Simulation summary

Fe3Pd13 [Amm2]
functional: PBEsol+DMFT at 600 K with a fixed double counting, paramagnetic
paramagnetic DMFT band gap: 0.0 eV
largest instantaneous local magnetic moment along one axis from DMFT: 3.20 μ_B
largest dynamically screened local magnetic moment along a single axis in the paramagnetic phase (DMFT): 3.10 μ_B

MnCoAl5 [P4/mmm]
functional: PBEsol+DMFT at 600 K with a fixed double counting, paramagnetic
paramagnetic DMFT band gap: 0.0 eV
largest instantaneous local magnetic moment along one axis from DMFT: 3.01 μ_B
largest dynamically screened local magnetic moment along a single axis in the paramagnetic phase (DMFT): 2.65 μ_B

TaNi2Te2 [Pnma]
functional: PBEsol+DMFT at 600 K with a fixed double counting, paramagnetic
paramagnetic DMFT band gap: 0.0 eV
DMFT mass enhancement: 1.20
DMFT-calculated electronic heat capacity coefficient per f.u.: 6.7 mJ/(mol K²)
largest instantaneous local magnetic moment along one axis from DMFT: 1.01 μ_B
largest dynamically screened local magnetic moment along a single axis in the paramagnetic phase (DMFT): 0.10 μ_B

FeGaAl [P4/nmm], double counting: fixed, bands: r2scan, kelvin: 600
functional: r²SCAN+DMFT at 600 K with a fixed double counting, paramagnetic
paramagnetic DMFT band gap: 0.0 eV
largest dynamically screened local magnetic moment along a single axis in the paramagnetic phase (DMFT): 0.12 μ_B
largest instantaneous local magnetic moment along one axis from DMFT: 1.65 μ_B

Mn5B6 [Cmmm]
functional: r²SCAN+DMFT at 600 K with a fixed double counting, paramagnetic
paramagnetic DMFT band gap: 0.0 eV
largest dynamically screened local magnetic moment along a single axis in the paramagnetic phase (DMFT): 1.33 μ_B

La12Ni6Pb [Im-3]
functional: PBEsol+DMFT at 600 K with a fixed double counting, paramagnetic
paramagnetic DMFT band gap: 0.0 eV
DMFT mass enhancement: 1.00
DMFT-calculated electronic heat capacity coefficient per f.u.: 63.2 mJ/(mol K²)
largest instantaneous local magnetic moment along one axis from DMFT: 1.00 μ_B
largest dynamically screened local magnetic moment along a single axis in the paramagnetic phase (DMFT): 0.00 μ_B

Ti4TaB6 [Cmmm]
functional: r²SCAN+DMFT at 600 K with a fixed double counting, paramagnetic
paramagnetic DMFT band gap: 0.0 eV
DMFT mass enhancement: 1.12
DMFT-calculated electronic heat capacity coefficient per f.u.: 11.7 mJ/(mol K²)
largest instantaneous local magnetic moment along one axis from DMFT: 1.57 μ_B
largest dynamically screened local magnetic moment along a single axis in the paramagnetic phase (DMFT): 0.10 μ_B

Ta3GaC [Cmcm]
functional: PBEsol+DMFT at 600 K with a fixed double counting, paramagnetic
paramagnetic DMFT band gap: 0.0 eV
DMFT mass enhancement: 1.07
DMFT-calculated electronic heat capacity coefficient per f.u.: 5.4 mJ/(mol K²)
largest instantaneous local magnetic moment along one axis from DMFT: 1.67 μ_B
largest dynamically screened local magnetic moment along a single axis in the paramagnetic phase (DMFT): 0.05 μ_B